First-principles data

Q: What does HSE06 give for an Al_{In} center in bixbyite In₂O₃ in Ia3̄ (charge +1, spin 1/2, on the In site with 6 O at a mean 2.19 Å, about C2 symmetry, nucleus: In with 6 O at 2.12 to 2.24 Å, 5.1 Å from the atom with the most spin, mean of 2 alike)?
A: The e²Qq/h of ¹¹⁵In is -134 MHz, the quadrupolar asymmetry parameter ηQ is 0.47 and the atomic spin population (Voronoi partitioning) is 0.000 electrons.